Simulation summary

* Cr$_7$Mg$_5$O$_{16}$ (space group Cmm2): r2SCAN formation energy from the elements -2.6 eV/atom
* CaMg$_2$N$_2$ (calcium magnesium nitride) (space group P$\bar{3}$m1), (0001) surface: r2SCAN+rVV10 specific surface energy 1.1 J/m^2
* W$_4$Gd$_2$O$_{15}$ (space group P2$_1$/c): r2SCAN+rVV10 bulk modulus K 49 GPa
* Al$_3$GaTe$_6$ (space group P$\bar{1}$): r2SCAN calculated direct gap E$_g$^dir 1.97 eV
* VCrCo2 (space group Fm-3m): r2SCAN formation energy from the elements 0.0 eV/atom
* CdS (cadmium sulfide) (space group P6$_3$/mmc): r2SCAN+rVV10 formation energy from the elements -0.7 eV/atom; vs experiment: CdS (hexagonal, P63mc): formation enthalpy -161.9 kJ/mol
* NiAs-type platinum monobismuthide (space group P6$_3$/mmc): r2SCAN-L ρ 14.23 g/cm3, density of states at the Fermi level 0.48 per eV per atom
* NdMg2SbO6 (space group R-3): r2SCAN hydrogenic donor ionization energy E$_D$ 59.45 meV, effective donor Bohr radius a$_D$ 10.2 Å, ε$_{static}$ (point-charge screening) 12.0
* monoclinic BaPtO3 (barium platinate) (space group C2/m, monoclinic): r2SCAN shear elastic modulus 31 GPa, E 83 GPa
* Mo$_5$P$_6$ (space group P$\bar{6}$m2): r2SCAN shear elastic modulus 124 GPa, E 311 GPa
* Cu$_3$Ni (space group Cmmm): r2SCAN average volume per atom 11 A^3/atom
* Al$_3$Ni$_2$Li$_3$O$_8$ (space group C2/m): r2SCAN+U formation energy from the elements -2.5 eV/atom
* Ga$_4$Re$_{25}$ (space group I$\bar{4}$3m): r2SCAN ρ 18.83 g/cm3, decomposition energy ΔE$_d$ (compound minus competing phases) 73 meV per atom, atomization energy per atom 6.86 eV/atom, density of states at the Fermi level 0.65 per eV per atom
* Ni$_2$Gd$_2$O$_7$ (space group Fd$\bar{3}$m): r2SCAN shear elastic modulus 107 GPa, E 272 GPa
* Pd$_2$NiY$_7$ (space group Cmc2$_1$): r2SCAN formation energy from the elements -0.4 eV/atom
* beta-cadmium oxalate: HSE06 calculated E$_g$ 5.1 eV
* TaCeC$_2$ (space group Pnma): r2SCAN shear elastic modulus 111 GPa, E 279 GPa
* Re$_3$WZr$_2$ (space group R$\bar{3}$m), (21$\bar{3}$1) surface: r2SCAN work function 3.9 eV
* SnIn$_2$Te (space group I$\bar{4}$2d): r2SCANh calculated E$_g$ 0.5 eV
* CdMg$_3$O$_4$ (space group Pmn2$_1$): r2SCANh calculated E$_g$ 3.6 eV
* Zr$_2$SeS (space group P4$_2$/mmc), spin-paired calculation: r2SCAN average volume per atom 19 A^3/atom
* Be2GeSiAs4 (space group P21): r2SCAN+rVV10 bulk modulus K 82 GPa
* GaInSb$_2$ (space group Pna2$_1$): QSGW lowest direct quasiparticle bandgap at the QSGW level 0.61 eV; vs experiment: Ga0.5In0.5Sb (alloy, F-43m): band gap 0.43 eV
* Ag2In8Sb4As3Te3 (space group C2): r2SCAN formation energy from the elements -0.3 eV/atom